Relaxed structures from a DFT study of an ordered monolayer of the thiol C10H5F17S (R-SH → RS* + ½ H2, R = 1H,1H,2H,2H-perfluorodecyl) on bare TiC(100)

They can include metastable forms, forms that only their symmetry keeps from distorting, and reference structures, such as a clean host or a free molecule. Many lattices were held, and may come from another functional. Learned potentials proposed many of the starting structures, and made any amorphous part.

A slab (26 C, 17 F, 4 H, 1 S and 16 Ti atoms), relaxed in rev-vdW-DF2 with the first 16 atoms held:
64
Lattice="5.0841 -3.3894 0 3.3894 5.0841 0 0 0 42" pbc="T T F"
C 2.542 -1.695 1
Ti 4.661 -1.271 1
C 0 0 1
Ti 2.118 0.424 1
C 4.237 0.847 1
Ti 6.355 1.271 1
C 1.695 2.542 1
Ti 3.813 2.966 1
Ti 2.542 -1.695 3.16
C 4.66 -1.271 3.16
Ti 0 0 3.16
C 2.118 0.424 3.16
Ti 4.237 0.847 3.16
C 6.355 1.271 3.16
Ti 1.695 2.542 3.16
C 3.813 2.966 3.16
C 2.541 -1.691 5.33
Ti 4.661 -1.273 5.298
C 0.004 -0.002 5.329
Ti 2.113 0.437 5.3
C 4.235 0.844 5.32
Ti 6.357 1.269 5.273
C 1.698 2.534 5.317
Ti 3.814 2.966 5.294
Ti 6.785 -0.811 7.413
Ti 4.277 0.842 7.364
Ti 8.436 1.67 7.389
Ti 5.942 3.337 7.391
C 4.649 -1.276 7.5
C 6.359 1.256 7.498
C 3.823 2.959 7.496
C 2.127 0.404 7.618
S 1.761 0.964 9.305
H 4.08 0.23 9.663
H 3.733 2.895 10.038
C 3.344 0.774 10.288
F 6.06 2.885 10.256
C 3.858 2.116 10.81
F 5.894 0.813 11.041
H 3.105 0.093 11.114
C 5.353 2.081 11.146
H 3.284 2.424 11.697
F 4.596 -2.134 12.018
C 5.688 2.584 12.581
F 1.907 -1.185 12.664
C 7.191 2.459 13.017
F 7.473 1.132 13.191
F 4.934 1.862 13.462
F 1.41 1.541 13.841
F 4.006 -0.524 14.11
C 4.156 -1.86 14.344
C 5.621 -2.119 14.86
F 0.645 -0.045 15.2
F 6.668 2.844 15.317
F 3.284 2.304 15.598
F 5.919 0.067 15.789
C 6.041 -1.255 16.104
C 2.433 1.897 16.582
F 2.636 0.568 16.821
F 5.197 -1.545 17.138
F 7.713 0.604 17.756
C 2.834 2.664 17.886
F 4.151 2.451 18.112
F 2.135 2.213 18.949
